Simulation summary

According to HSE06, the Mo_Y defect in cubic yttrium sesquioxide (Ia-3) (substitutional site 8a, coordination number 6 with O ligands, mean bond length at the site 2.28 Å) has a distance from the Mo atom to its nearest neighbour, O (charge -1) of 2.21 Å and a displacement of the Mo atom from the lattice site (charge -1) of 0.15 Å.
According to r²SCAN, the Mo_i defect in anatase titanium(IV) oxide (I4_1/amd) (remark: this charge state isn't settled) has a distance from the Mo atom to its nearest neighbour, O (charge +4) of 1.89 Å and a distance from the Mo atom to its nearest neighbour, O (charge +2) of 1.95 Å.
According to HSE06, Mo on Ge's site in rutile GeO2 (P42/mnm) has a distance from the Mo atom to its nearest neighbour, O (charge +2) of 1.87 Å, a displacement of the Mo atom from the lattice site (charge +2) of 0.00 Å, a distance from the Mo atom to its nearest neighbour, O (charge +1) of 1.92 Å, a displacement of the Mo atom from the lattice site (charge +1) of 0.00 Å, a distance from the Mo atom to its nearest neighbour, O (charge 0) of 1.96 Å and a displacement of the Mo atom from the lattice site (charge 0) of 0.00 Å.
At the HSE06 level, the Mo_Ti defect in cubic perovskite strontium titanium trioxide shows a distance from the Mo atom to its nearest neighbour, O (charge -1) of 2.02 Å and a displacement of the Mo atom from the lattice site (charge -1) of 0.00 Å.
According to DD-RSH-CAM, the Mo_i defect in Y3Al5O12 garnet has a distance from the Mo atom to its nearest neighbour, O (charge 0) of 2.17 Å.
At the r²SCAN level, the Mo_i defect in monoclinic zirconium(IV) oxide (P2_1/c) (remark: this charge state isn't settled) shows a distance from the Mo atom to its nearest neighbour, O (charge +4) of 1.85 Å and a distance from the Mo atom to its nearest neighbour, O (charge +2) of 2.06 Å.
At the r²SCAN level, the Mo_Zr defect in lead zirconate titanate 50/50 (Pb2ZrTiO6) (R3m) (remark: this charge state isn't settled) shows a distance from the Mo atom to its nearest neighbour, O (charge -4) of 2.09 Å and a displacement of the Mo atom from the lattice site (charge -4) of 0.13 Å.
According to HSE06, the Mo_Ce defect in ceria (ceric oxide) (remark: this charge state isn't settled) has a distance from the Mo atom to its nearest neighbour, O (charge +3) of 1.78 Å and a displacement of the Mo atom from the lattice site (charge +3) of 0.09 Å.